Simulation summary

Crystal & System & Functional & Remark & ¹⁷O quadrupolar coupling constant C_Q [MHz] \\
\hline
InGaZnO4 quenched into the amorphous state at 270 K ps⁻¹ & O atom (bonded to 2 In and 1 Ga; 3.22 Å from the defect) at an O vacancy (charge 0; the missing O was bonded to 2 In and 1 Ga; nearest metals Ga at 1.6 Å, In at 1.7 Å, In at 2.5 Å, In at 3.5 Å and In at 3.5 Å) & HSE06 on r2SCAN geometries & such values missed their lab check; a learned potential made the glass; the sign means little, as η is near 1 & 6.55 \\